Calculated properties

amorphous InGaZnO4 (a-InGaZnO4), O atom (bonded to 2 In and 1 Ga; 2.58 Å from the defect) at an O vacancy with one H 2.7 Å away (charge -1; as H on metal; the missing O was bonded to 1 In and 3 Zn; the metals nearest to the vacant site are In at 1.4 Å, Zn at 2.2 Å, Zn at 2.4 Å, Zn at 3.0 Å and In at 3.2 Å)
functional: DFT-r2SCAN
remark: such values missed their lab check; a learned potential made the glass; metals trap two of the electrons, and in HSE06 such forms are almost never as stable as charge +1; includes a lasting rearrangement of the glass
oxygen-17 quadrupolar coupling C_Q: 3.54 MHz
EFG tensor asymmetry: 0.65

amorphous In-Ga mixed oxide with a molar In-to-Ga ratio of 1:2, O atom (bonded to 1 In and 2 Ga; 3.01 Å from the defect) at interstitial H (charge +1; as a hydroxyl; nearest metals Ga at 2.4 Å, Ga at 2.5 Å, In at 2.6 Å, Ga at 2.9 Å and In at 3.3 Å)
functional: LAK on r2SCAN geometries
remark: such values missed their lab check; a learned potential made the glass; includes a lasting rearrangement of the glass
oxygen-17 quadrupolar coupling C_Q: 4.74 MHz

amorphous In-Zn mixed oxide with a molar In-to-Zn ratio of 2:1, O atom (bonded to 2 In and 1 Zn; to 2 In and 2 Zn without the defect; 3.13 Å from the defect) at interstitial H (charge -1; as a hydroxyl; nearest metals In at 2.4 Å, In at 2.7 Å, In at 2.7 Å, In at 3.3 Å and In at 3.4 Å)
functional: HSE06 on r2SCAN geometries
remark: such values missed their lab check; a learned potential made the glass; it may ionize in a larger cell; metals trap two of the electrons, and in HSE06 such forms are almost never as stable as charge +1
oxygen-17 quadrupolar coupling C_Q: 2.99 MHz

amorphous indium gallium zinc oxide with an atomic ratio of In:Ga:Zn = 2:3:1, O atom (neighbours Ga at 1.86 Å (which has 4 O), Ga at 2.09 Å (6 O), In at 2.22 Å (5 O), In at 2.33 Å (5 O); 3.44 Å from the defect) at an O vacancy holding one H (charge -1; as H on metal; the missing O was bonded to 2 In and 2 Ga; nearest metals Ga at 1.8 Å, In at 2.4 Å, Ga at 2.5 Å, In at 3.1 Å and In at 3.3 Å)
functional: HSE06 on r2SCAN geometries
remark: such values missed their lab check; a learned potential made the glass; it may ionize in a larger cell; metals trap two of the electrons, and in HSE06 such forms are almost never as stable as charge +1
oxygen-17 quadrupolar coupling C_Q: -3.07 MHz
EFG tensor asymmetry: 0.74

amorphous In-Ga-Zn oxide (In:Ga:Zn = 3:2:1), O atom (bonded to 3 In; 3.23 Å from the defect) at interstitial H (charge +1; as a hydroxyl; nearest metals Ga at 2.4 Å, Zn at 2.7 Å, In at 2.7 Å, Ga at 2.8 Å and In at 3.2 Å)
functional: DFT-r2SCAN
remark: such values missed their lab check; a learned potential made the glass
oxygen-17 quadrupolar coupling C_Q: 4.41 MHz
EFG tensor asymmetry: 0.16

amorphous indium gallium zinc oxide with an atomic ratio of In:Ga:Zn = 1:4:1, O atom (bonded to 3 Ga at 1.86 to 1.88 Å), melt-quench model no. 5, without defects
functional: r2SCAN with semicore states
remark: such values missed their lab check; a learned potential made the glass
oxygen-17 quadrupolar coupling C_Q: 5.78 MHz

amorphous indium gallium zinc oxide with an atomic ratio of In:Ga:Zn = 5:1:6, O atom (bonded to 2 In and 2 Zn; 3.31 Å from the defect) at an O vacancy holding two H (charge +2; as one H on metal and a hydroxyl; the missing O was bonded to 2 In and 1 Ga; nearest metals Ga at 1.8 Å, In at 2.3 Å, In at 2.4 Å, Zn at 3.4 Å and Zn at 3.7 Å)
functional: LAK on r2SCAN geometries
remark: such values missed their lab check; a learned potential made the glass
oxygen-17 quadrupolar coupling C_Q: -2.97 MHz

amorphous In-Ga mixed oxide with a molar In-to-Ga ratio of 1:1, O atom (bonded to 2 In and 1 Ga; 3.65 Å from the defect) at interstitial H (charge -1; as a hydroxyl; nearest metals Ga at 2.3 Å, In at 2.6 Å, In at 2.7 Å, Ga at 2.7 Å and Ga at 2.7 Å)
functional: DFT-r2SCAN
remark: such values missed their lab check; a learned potential made the glass; metals trap two of the electrons, and in HSE06 such forms are almost never as stable as charge +1; includes a lasting rearrangement of the glass
oxygen-17 quadrupolar coupling C_Q: 3.49 MHz
EFG tensor asymmetry: 0.66

amorphous Ga-Zn mixed oxide with a molar Ga-to-Zn ratio of 2:1, O atom (bonded to 2 Ga and 1 Zn; 2.89 Å from the defect) at an O vacancy (charge 0; the missing O was bonded to 2 Ga and 1 Zn; nearest metals Ga at 1.5 Å, Ga at 1.6 Å, Zn at 2.4 Å, Zn at 3.1 Å and Ga at 3.2 Å)
functional: DFT-r2SCAN
remark: such values missed their lab check; a learned potential made the glass
oxygen-17 quadrupolar coupling C_Q: 4.87 MHz
EFG tensor asymmetry: 0.53

amorphous indium gallium zinc oxide with an atomic ratio of In:Ga:Zn = 1:1:2, O atom (bonded to 1 Ga and 2 Zn; 3.65 Å from the defect) at an O vacancy holding two H (charge +2; as one H on metal and a hydroxyl; the missing O was bonded to 1 Ga and 2 Zn; nearest metals Ga at 1.9 Å, Zn at 2.0 Å, Zn at 2.5 Å, Ga at 3.3 Å and Zn at 3.4 Å)
functional: LAK on r2SCAN geometries
remark: such values missed their lab check; a learned potential made the glass
oxygen-17 quadrupolar coupling C_Q: -3.13 MHz

amorphous indium gallium zinc oxide with an atomic ratio of In:Ga:Zn = 2:1:2, O atom (bonded to 1 In and 3 Zn; 3.63 Å from the defect) at interstitial H (charge +1; as a hydroxyl; nearest metals Zn at 2.5 Å, In at 2.6 Å, In at 2.7 Å, Zn at 2.9 Å and In at 3.1 Å)
functional: DFT-r2SCAN
remark: such values missed their lab check; a learned potential made the glass
oxygen-17 quadrupolar coupling C_Q: -3.58 MHz
EFG tensor asymmetry: 0.55

amorphous In-Zn mixed oxide with a molar In-to-Zn ratio of 1:2, O atom (bonded to 3 In at 2.08 to 2.16 Å), melt-quench model no. 5, without defects
functional: r2SCAN with semicore states
remark: such values missed their lab check; a learned potential made the glass
oxygen-17 quadrupolar coupling C_Q: 4.94 MHz

amorphous In-Zn mixed oxide with a molar In-to-Zn ratio of 1:5, O atom (bonded to 2 In and 2 Zn; 2.94 Å from the defect) at interstitial H (charge -1; as a hydroxyl; nearest metals Zn at 2.3 Å, Zn at 2.3 Å, Zn at 2.6 Å, In at 2.6 Å and In at 2.6 Å)
functional: DFT-r2SCAN
remark: such values missed their lab check; a learned potential made the glass; metals trap two of the electrons, and in HSE06 such forms are almost never as stable as charge +1
oxygen-17 quadrupolar coupling C_Q: 3.25 MHz
EFG tensor asymmetry: 0.28

amorphous In-Zn mixed oxide with a molar In-to-Zn ratio of 5:1, O atom (bonded to 3 In; 2.85 Å from the defect) at interstitial H (charge -1; as H on metal; nearest metals In at 1.9 Å, In at 2.0 Å, Zn at 2.7 Å, In at 2.9 Å and In at 3.5 Å)
functional: HSE06 on r2SCAN geometries
remark: such values missed their lab check; a learned potential made the glass; usually not the lowest form at this charge; includes a lasting rearrangement of the glass
oxygen-17 quadrupolar coupling C_Q: 4.79 MHz

amorphous indium gallium zinc oxide with an atomic ratio of In:Ga:Zn = 4:1:1, O atom (bonded to 4 In; 3.81 Å from the defect) at an O vacancy holding one H (charge -1; as H on metal; the missing O was bonded to 4 In; nearest metals In at 1.6 Å, In at 2.0 Å, In at 2.3 Å, In at 2.7 Å and In at 3.8 Å)
functional: DFT-r2SCAN
remark: such values missed their lab check; a learned potential made the glass; it may ionize in a larger cell; metals trap two of the electrons, and in HSE06 such forms are almost never as stable as charge +1
oxygen-17 quadrupolar coupling C_Q: -1.68 MHz
EFG tensor asymmetry: 0.32

amorphous Ga-Zn mixed oxide with a molar Ga-to-Zn ratio of 1:5, O atom (bonded to 4 Zn; 3.32 Å from the defect) at interstitial H (charge +1; as a hydroxyl; nearest metals Zn at 2.4 Å, Zn at 2.6 Å, Zn at 3.1 Å, Ga at 3.1 Å and Zn at 3.1 Å)
functional: DFT-r2SCAN
remark: such values missed their lab check; a learned potential made the glass
oxygen-17 quadrupolar coupling C_Q: 3.17 MHz
EFG tensor asymmetry: 0.63

amorphous In-Ga mixed oxide with a molar In-to-Ga ratio of 1:5, O atom (bonded to 3 Ga at 1.84 to 1.89 Å) (the highest in coupling of 3 such), melt-quench model no. 6, without defects
functional: LAK on r2SCAN geometries
remark: such values missed their lab check; a learned potential made the glass
oxygen-17 quadrupolar coupling C_Q: 5.52 MHz

amorphous Ga-Zn oxide (Ga:Zn = 1:2), O atom (bonded to 2 Ga and 2 Zn at 1.86 to 2.40 Å), defect-free, quenched sample 3
functional: r2SCAN with semicore states
remark: such values missed their lab check; a learned potential made the glass
oxygen-17 quadrupolar coupling C_Q: 3.43 MHz

amorphous Ga-Zn oxide (Ga:Zn = 5:1), O atom (bonded to 3 Ga; 2.76 Å from the defect) at interstitial H (charge -1; as H on metal; nearest metals Zn at 1.6 Å, Ga at 1.8 Å, Ga at 2.7 Å, Ga at 2.8 Å and Ga at 2.8 Å)
functional: DFT-r2SCAN
remark: such values missed their lab check; a learned potential made the glass; usually not the lowest form at this charge
oxygen-17 quadrupolar coupling C_Q: 6.04 MHz
EFG tensor asymmetry: 0.16

amorphous In2O3 (a-In2O3), O atom (bonded to 4 In; 3.82 Å from the defect) at interstitial H (charge -1; as a hydroxyl; nearest metals In at 2.6 Å, In at 2.7 Å, In at 2.7 Å, In at 2.7 Å and In at 2.9 Å)
functional: LAK on r2SCAN geometries
remark: such values missed their lab check; a learned potential made the glass; it may ionize in a larger cell; metals trap two of the electrons, and in HSE06 such forms are almost never as stable as charge +1
oxygen-17 quadrupolar coupling C_Q: -0.89 MHz

amorphous Ga-Zn mixed oxide with a molar Ga-to-Zn ratio of 1:1, O atom (bonded to 3 Ga; 3.82 Å from the defect) at interstitial H (charge +1; as a hydroxyl; nearest metals Zn at 2.2 Å, Ga at 2.3 Å, Zn at 2.4 Å, Zn at 2.6 Å and Ga at 2.6 Å)
functional: DFT-r2SCAN
remark: such values missed their lab check; a learned potential made the glass
oxygen-17 quadrupolar coupling C_Q: 5.90 MHz
EFG tensor asymmetry: 0.42

amorphous In-Ga-Zn oxide (In:Ga:Zn = 1:2:1), O atom (bonded to 2 In and 1 Ga at 1.80 to 2.11 Å), defect-free, quenched sample 7
functional: r2SCAN with semicore states
remark: such values missed their lab check; a learned potential made the glass
oxygen-17 quadrupolar coupling C_Q: 5.23 MHz

amorphous Ga2O3, O atom (bonded to 3 Ga; to 2 Ga without the defect; 3.79 Å from the defect) at an O vacancy holding one H (charge +1; as H on metal; the missing O was bonded to 3 Ga; nearest metals Ga at 1.8 Å, Ga at 2.1 Å, Ga at 2.4 Å, Ga at 3.2 Å and Ga at 3.5 Å)
functional: HSE06 on r2SCAN geometries
remark: such values missed their lab check; a learned potential made the glass
oxygen-17 quadrupolar coupling C_Q: 5.87 MHz

amorphous indium gallium zinc oxide with an atomic ratio of In:Ga:Zn = 3:1:2, O atom (neighbours Ga at 1.93 Å (which has 4 O), Zn at 1.98 Å (4 O), In at 2.27 Å (5 O), In at 2.31 Å (6 O); 2.77 Å from the defect) at an O vacancy (charge +2; the missing O was bonded to 2 In, 1 Ga and 1 Zn; nearest metals In at 1.9 Å, Ga at 2.0 Å, In at 2.6 Å, In at 2.9 Å and Zn at 3.2 Å)
functional: LAK on r2SCAN geometries
remark: such values missed their lab check; a learned potential made the glass; includes a lasting rearrangement of the glass
oxygen-17 quadrupolar coupling C_Q: 2.82 MHz
EFG tensor asymmetry: 0.22

amorphous In-Ga mixed oxide with a molar In-to-Ga ratio of 2:1, O atom (bonded to 4 In; 3.03 Å from the defect) at an O vacancy with one H 4.3 Å away (charge -1; as H on metal; the missing O was bonded to 2 In and 1 Ga; the metals nearest to the vacant site are In at 1.8 Å, In at 2.0 Å, In at 2.2 Å, In at 2.3 Å and In at 3.8 Å)
functional: LAK on r2SCAN geometries
remark: such values missed their lab check; a learned potential made the glass; it may ionize in a larger cell; metals trap two of the electrons, and in HSE06 such forms are almost never as stable as charge +1
oxygen-17 quadrupolar coupling C_Q: 1.63 MHz